| Formula | Space group | Case | Theory | Result |
|---|---|---|---|---|
| Sc$_4$TiAl$_3$ | P4/mmm | - | v2-sregTM | electronic DOS in a window of about ±0.4 eV centered on the Fermi energy 0.694 states/eV per atom; near-E$_F$ spin polarization 7.90 %; highest spin moment of any atom 1.491 μ_B |
| Ca$_2$MgPd$_3$Sb$_4$ | P$\bar{4}$m2 | neutral Sb-site vacancy (site 1 of 3), 30-atom cell | DFT (PBEsol) | electronic DOS in a window of about ±0.4 eV centered on the Fermi energy 0.376 states/eV per atom |
| Li$_2$OsCl$_6$ | R$\bar{3}$ | Ta-for-Os substitution, 1 in 4 | r2SCAN+D3(BJ) | electronic DOS in a window of about ±0.4 eV centered on the Fermi energy 0.241 states/eV per atom; near-E$_F$ spin polarization -87.58 %; total spin moment per cell 5 μ_B; highest spin moment of any atom 1.142 μ_B |
| ZrTiI$_5$Br | Cm | - | DFT (r2SCAN) | electronic DOS in a window of about ±0.4 eV centered on the Fermi energy 0.326 states/eV per atom; near-E$_F$ spin polarization 49.20 % |
| Ca2Pd2Si | Fdd2 | neutral Pd-on-Ca antisite, 30-atom cell | hybrid DFT (HSE06) | electronic DOS in a window of about ±0.4 eV centered on the Fermi energy 0.249 states/eV per atom |
| ZrVSe$_4$ | P2$_1$ | - | DFT (r2SCAN) | electronic DOS in a window of about ±0.4 eV centered on the Fermi energy 0.283 states/eV per atom; near-E$_F$ spin polarization 63.31 %; highest spin moment of any atom 1.497 μ_B |
| Fe$_2$AlGe | Pm$\bar{3}$m | - | r2SCAN+rVV10 | electronic DOS in a window of about ±0.4 eV centered on the Fermi energy 0.868 states/eV per atom |
| AuCu2Sn3 | P-3m1 | neutral Sn vacancy (site 1 of 3), 36-atom cell | DFT (PBEsol) | electronic DOS in a window of about ±0.4 eV centered on the Fermi energy 0.360 states/eV per atom |